Simulation summary

| compound | case | functional | remark | result |
|---|---|---|---|---|
| silicon (100) surface (2×1) whose dimers each carry one hydrogen atom and one NH2 group, with all the groups on the same side of the row | surface Si atom (bonded to N and 2 Si, and to O of the adsorbate; 1.6 Å below the adsorbate-free surface's top heavy atom) beside reacted N2O (split into N2 (with no bond to the surface) and O (on Si)), surface coverage 0.85 nm⁻² | r2SCAN ΔSCF on r2SCAN+rVV10 geometries | other products may be lower | BE(Si 2p3/2) relative to E_vac of the surface prior to adsorption (single-line experimental calibration) 104.69 eV; Si 2p3/2 BE shift from the substrate signal 1.45 eV; initial-state contribution to the Si 2p3/2 core-level shift relative to the substrate peak 0.72 eV; final-state contribution to the Si 2p3/2 core-level shift relative to the substrate peak 0.73 eV |
| β-Si3N4 (10-10) surface without adsorbates | surface Si atom (bonded to 3 N, and to C of the adsorbate; 0.5 Å above the adsorbate-free surface's top heavy atom; one of 2 alike) beside reacted InMe3 (split into CH3In (on N) and 2 × CH3 (on Si)), surface coverage 0.76 nm⁻² | HSE06 ΔSCF on r2SCAN+rVV10 geometries | its lab check passed, but had no case like this; other products may be lower | BE(Si 2p3/2) relative to E_vac of the surface prior to adsorption (single-line experimental calibration) 107.50 eV; Si 2p3/2 BE shift from the substrate signal 0.06 eV |
| clean p(2×2)-reconstructed Si0.5Ge0.5(100) surface with asymmetric dimers | Si atom (bonded to 3 Cl and Si) of intact adsorbed Si2Cl6, surface coverage 0.82 nm⁻² | HSE06 ΔSCF on r2SCAN+rVV10 geometries | its lab check passed, but had no case like this; one random arrangement of the alloy; at best metastable, as a reacted form is lower | BE(Si 2p3/2) relative to E_vac of the surface prior to adsorption (single-line experimental calibration) 106.97 eV; Si 2p3/2 BE shift from the substrate signal 2.74 eV |